Calculated properties

HSE06 hybrid DFT gives a random alloy of Sr3V1.5Ti0.5O7 (I4/mmm) a calculated bandgap of 2.30 eV.